Calculated properties

With r²SCAN, we obtain for ordered Rb<sub>0.5</sub>Li<sub>0.5</sub>Cl [Cmcm, No. 63] a volume of 26.8 Å³ per atom.